HfO2 in No. 29, Hf vacancy, net spin 1 μB at charge -3 and 0 μB at charge -4, in a metastable form at charge -4
functional: r2SCAN
remark: one charge is never the lowest (negative U); such values missed their lab check
spectral width of the emission at T = 0 K (e⁻ capture, initial q = -3): 0.58 eV

zinc-blende SiGe, pair made of P replacing Si and interstitial F, an ordered alloy, in its lowest form at each charge
functional: HSE06
remark: not checked against measurements
defect relaxation volume for q = 0: 4.4 Å^3
lowest (most negative or least positive) strain derivative of the formation energy among defect orientations, (001) biaxial tension, q = 0: -31 meV/%
biaxial strain coefficient of the defect formation energy ((001) plane, tensile positive), highest value over all orientations, charge state 0: -29 meV/%
strain derivative of the defect formation energy for uniaxial stress along [110] (tensile strain positive), charge state 0, minimum over defect orientations: -26 meV/%
rate of change of the formation energy with uniaxial-stress tensile strain along [110], q = 0, highest value over orientations: -3 meV/%

the 180° domain wall on (31-40) in wurtzite ZnO, an IDB* with a kink every 3½ cells, whose step moves those kinks, at +1% biaxial strain across the polar axis
functional: r2SCAN+rVV10
mean Zn bond length in the bulk-like region of a domain: 1.974 Å
d_mean(Zn) at the domain wall: 1.974 Å
mean bond length of Zn at the moving wall's transition state: 1.979 Å

A-La2O3, Sr replacing La, with the pure elements as reservoirs
functional: r2SCAN with HSE06 band edges
remark: not checked against measurements
ΔHf (EF = E_VBM + Eg/2): 2.13 eV
q minimizing the formation energy E_f(q) at EF = Eg/2 above the VBM: -1 e

one Mo atom on free-standing graphene with a divacancy whose 4 rim atoms are replaced by O
functional: r2SCAN+rVV10
remark: this method missed its lab check; a lower state that displaces an atom of the sheet isn't counted
binding energy at the most stable site, relative to the free atom (positive = bound): 1.79 eV
adsorption energy at the most stable site relative to bulk Mo, negative if more stable than the bulk: 4.20 eV
energy relative to an adatom on the pristine sheet at its deepest site: -1.49 eV

aqueous cleavage of the Ga-N bond of [Ga(OH)3-NH2]⁻ (a cluster model of GaN in an alkali) by F⁻, 3 further explicit waters, etchant at 1 mol/L, an alternative to the lowest path found, a path on which the metal first binds the new group
functional: r2SCAN-D4/SMD//B3LYP-D4
remark: this method missed its lab check; continuum solvation is poor at so high a charge; the metal has fewer neighbors than in many solids, so may react far more easily than its film; the metal may hold too few waters; ωB97M-V's barriers on metals are below measured ones
largest free energy barrier at 25 °C measured from the reactants or any preceding minimum: 41.9 kJ mol⁻¹

alpha-quartz SiO2 in P3221, Ga on Si's site next to interstitial H, charge -1, spin 1/2, about C1 symmetry, nucleus: Si with 4 O at 1.57 to 1.63 Å, 3.23 Å from the atom with the most spin
functional: DD-PBE0 on HSE06 geometries
remark: this charge is never the stable one
spin density integrated over the atom's Voronoi cell: 0.005 electrons

β-Si3N4 in P63/m, In on Si's site
functional: r2SCAN with HSE06 band edges + a polaron self-interaction correction
remark: such peaks were too low in GaN; this method missed its lab check on levels
luminescence peak if a centre of charge 0 captures an electron radiatively: 3.95 eV

oxidation of the In–As bond in In(OH)2(H2O)-AsH2 (a cluster model of InAs) by aqueous H2O2 in the presence of H3O⁺, 3 further explicit waters, etchant at 1 mol/L, its parts already together, multistep oxidation
functional: ωB97M-V/C-PCM//B3LYP-D4
remark: this method missed its lab check; includes the metal's uptake of water; the metal may hold too few waters
reactant-complex free energy at 25 °C, referenced to the free reactants: -70.8 kJ mol⁻¹
Gibbs energy of the first intermediate relative to the separated reactants (with the bond whole and no new group other than water on the metal after the oxidant has split, 25 °C): -288.3 kJ/mol
Gibbs free energy of TS2 (2 H transfers) relative to the separated reactants at 25 °C: -278.3 kJ mol⁻¹
Gibbs energy of the second intermediate relative to the separated reactants (with the bond whole and no new group other than water on the metal after the oxidant has split, 25 °C): -296.1 kJ/mol
G(TS3, In-O forming) − G(separated reactants) at 25 °C: -298.4 kJ mol⁻¹
Gibbs energy of the third intermediate relative to the separated reactants (with the bond whole and a new group other than water on the metal after the oxidant has split, 25 °C): -306.7 kJ/mol

a-InGaO (In:Ga = 1:1), In atom (with a share of the trapped electrons; neighbours O at 2.14, 2.16, 2.30, 2.31 and 2.38 Å; nearest metal In at 3.02 Å; 3.11 Å from the defect) at interstitial H (charge -1; as a hydroxyl; nearest metals Ga at 2.4 Å, Ga at 2.4 Å, Ga at 2.6 Å, In at 2.9 Å and In at 3.1 Å)
functional: r2SCAN
remark: such values missed their lab check, which had only other elements; a learned potential made the glass; it may ionize in a larger cell; metals trap two of the electrons, and in HSE06 such forms are almost never as stable as charge +1; includes a lasting rearrangement of the glass
nuclear quadrupole interaction constant C_Q(¹¹⁵In): -231 MHz
EFG asymmetry parameter η: 0.55

gas-phase reaction As(OiPr)3 → As(OH)(OiPr)2 + propene
functional: ωB97M-V//PBE0-D3(BJ)
remark: not checked against measurements
enthalpy of activation, ΔH‡, at T = 298 K for one step: 241.0 kJ mol⁻¹
Gibbs activation energy of the one-step reaction at 298 K and 1 bar: 239 kJ mol⁻¹
Gibbs activation energy of the one-step reaction at 500 K and 1 bar: 237 kJ mol⁻¹
Gibbs activation energy of the one-step reaction at 700 K and 1 bar: 235 kJ mol⁻¹

heavily gallium-doped 3C-SiC (F-43m, doping concentration 1.5×10²¹ cm⁻³, 3.12% Si-site substitution), periodic array of neutral dopants, at the undoped r2SCAN lattice, no spin-orbit coupling
functional: TASK on r2SCAN geometries
remark: not checked against measurements
host-core-aligned shift of the valence band maximum (VBM) with doping: 0.137 eV
Bloch character retained by the valence band edge: 89 %
Ga contribution to the valence band maximum: 4.3 %
conduction-band shift ΔEc relative to the undoped crystal, aligned at the host cores: 0.115 eV
CBM spectral weight: 98 %
Ga contribution to the conduction band minimum: 2.2 %